amorphous SiO2 surface with OH at an areal density of 4.1 nm⁻², surface O atom (bonded to Si, and to Sn of the adsorbate; 0.1 Å above the adsorbate-free surface's top heavy atom; one of 2 alike) beside the adsorbed product of the step O-H* + O-SnCl3* → (O)2SnCl2* + HCl (earlier: SnCl4 binds at O-H and loses Cl as HCl), coverage 0.69 × 10¹⁴ cm⁻²; HSE06 ΔSCF on r2SCAN+rVV10 geometries (remark: its lab check passed, but had no case like this; one small patch, and a learned potential made the glass; the surface is metastable, as it has a lower form; the product may have lower forms); O 1s BE (vs. E_vac of the adsorbate-free surface, one-point calibration to experiment) 537.61 eV; O 1s CLS relative to the substrate component -0.56 eV